formula & space group & functional & calculated energy gap [eV] \\
\hline
SrSnS3 & Pnma & HSE06+D3 & 1.63 \\